Calculated properties

We ran rev-vdW-DF2 on the reaction Ru(chd)(CO)* → Ru(chd)* + CO* on Ru(10-15) (chd: 1,3-cyclohexadiene) (remark: this method missed its lab check) and found that its forward activation barrier from the adsorbed reactant is 0.15 eV. When the loss of one O atom from adsorbed MoO3 to the Mo(321) surface, leaving MoO2* and O* is calculated with optB88-vdW//rev-vdW-DF2 (remark: the same calculation in rev-vdW-DF2 missed its lab check), the forward activation barrier from the adsorbed reactant is 0.23 eV and the saddle-point energy with respect to the gaseous reactant is -7.12 eV.